First-principles data

Within r2SCAN, Ag3 Mn1 Pd12 (P4/mmm) is found to have a ρλ figure of merit along the worst transport axis of 9.65 ×10⁻¹⁶ Ω m² and a transport spin polarisation of 27 %.
Within r2SCAN, Mg2TaNbN4 (P2/m) is found to have an elastic constant C11 of 490 GPa, an elastic constant C12 of 120 GPa, an elastic constant C13 of 102 GPa, an elastic constant C22 of 496 GPa, an elastic constant C23 of 102 GPa and an elastic constant C33 of 440 GPa.